First-principles data

crystal & space group & theory & result \\
\hline
C₁₈H₃₀Ni₂O₂₄Zn & C2, no. 5 & r2SCAN+U+rVV10 & Vzz(Zn) 3.34 ×10²¹ V/m²; η of the EFG at Zn 0.40; absolute value of the nuclear quadrupole coupling constant of zinc 9.84 MHz; frequency of the uppermost Zn NQR line 2.86 MHz; Vzz(Ni) -2.17 ×10²¹ V/m²; η of the EFG at Ni 0.42 \\
Co₂YAs₂ & I4/mmm, no. 139 & r²SCAN & d ln M/d ln V 1.10; bulk modulus B 129 GPa \\